Calculated properties

A15 V3Pd (Pm-3n) | r²SCAN | bulk elastic modulus: 181 GPa
Sm3BiO6 (R-3) | HSE06 (remark: 4f levels left out) | calculated E_gap: 3.83 eV